Crystal	Case	Theory	Remark	Result
HfO2 film on the GaN(0001) substrate	N dangling bond (backed by three Ga) (charge +1; 0.9 Å into the GaN from the interface at the N face (000-1) of GaN; nearest its centre are N at 0.0 Å, O at 1.5 Å and Ga at 1.9 Å) in a stack	PBEsol on HSE06 geometries	atoms' shifts narrowly missed their lab check; one small model of the interface; the defect has rebonded away from its first site	defect-induced initial-state Ga 2p CLS of a single atom at 3.2 Å from the centre of the defect 0.11 eV; defect-induced initial-state N 1s binding-energy shift averaged over 2 atoms 3.3 Å from the defect center (lower-valued of 2 site types at that distance) 0.07 eV; initial-state ΔBE(N 1s) due to the defect (single atom, higher ΔBE of 2 site types 3.3 Å from defect center) 0.16 eV; defect-induced initial-state Hf 4f CLS of a single atom at 3.4 Å from the centre of the defect 0.17 eV
SiO2 on the polar faces of GaN	N dangling bond (backed by three Ga) with O in place of the N (charge 0; 1.1 Å into the GaN from the interface at the N face (000-1) of GaN; nearest its centre are O at 0.0 Å, Ga at 1.9 Å and Ga at 1.9 Å) in a stack	PBEsol on HSE06 geometries	atoms' shifts narrowly missed their lab check; one small model of the interface	mean initial-state Ga 2p core-level shift (CLS) in binding energy due to the defect for 3 atoms at 1.9 Å from its centre 0.08 eV; defect-induced initial-state Ga 2p CLS of a single atom at 2.9 Å from the centre of the defect -0.02 eV; mean initial-state N 1s core-level shift (CLS) in binding energy due to the defect for 2 atoms at 2.9 Å from its centre -0.04 eV; defect-induced initial-state N 1s CLS of a single atom at 3.0 Å from the centre of the defect -0.03 eV; defect-induced initial-state O 1s CLS of a single atom at 3.0 Å from the centre of the defect -0.09 eV; mean initial-state N 1s core-level shift (CLS) in binding energy due to the defect for 2 atoms at 3.1 Å from its centre 0.09 eV
Al2O3 on GaN(0001)	O vacancy with added 2 H (charge 0; 0.7 Å into the amorphous Al2O3 from the interface at the Ga face (0001) of GaN; nearest its centre are H at 0.9 Å, H at 1.4 Å and Ga at 1.6 Å) in a stack	PBEsol on HSE06 geometries	atoms' shifts narrowly missed their lab check; one small model of the interface; the glass has partly ordered	defect-induced initial-state Ga 2p CLS of a single atom at 1.6 Å from the centre of the defect 0.24 eV; defect-induced initial-state Al 2p CLS of a single atom at 2.0 Å from the centre of the defect 0.11 eV; defect-induced initial-state Al 2p CLS of a single atom at 2.4 Å from the centre of the defect 0.16 eV; defect-induced initial-state O 1s CLS of a single atom at 2.5 Å from the centre of the defect 0.16 eV; defect-induced initial-state O 1s CLS of a single atom at 2.6 Å from the centre of the defect -0.37 eV; defect-induced initial-state N 1s CLS of a single atom at 2.7 Å from the centre of the defect 0.02 eV
a-SiO2-coated a-InGaZnO4	interstitial O (charge -2; 4.4 Å into the amorphous InGaZnO4 from the interface; nearest its centre are O at 0.0 Å, Ga at 1.9 Å and Ga at 1.9 Å) in a stack	PBEsol on HSE06 geometries	atoms' shifts narrowly missed their lab check; one small model of the interface; atoms move off their sites	change in Ga 2p binding energy on introducing the defect (initial-state model, single atom, lower in value of 2 kinds of site 1.9 Å from the defect centre) -0.90 eV; initial-state ΔBE(Ga 2p) due to the defect (single atom, higher ΔBE of 2 site types 1.9 Å from defect center) -0.60 eV; defect-induced initial-state In 3d CLS of a single atom at 2.1 Å from the centre of the defect -0.16 eV; defect-induced initial-state Zn 2p CLS of a single atom at 2.1 Å from the centre of the defect -0.50 eV; initial-state ΔBE(O 1s) due to the defect (single atom, 3rd highest ΔBE of 3 site types 2.6 Å from defect center) -1.53 eV; defect-induced O 1s BE shift without final-state effects (one atom 2.6 Å from the defect center, 2nd highest signed value of the 3 site types there) -0.75 eV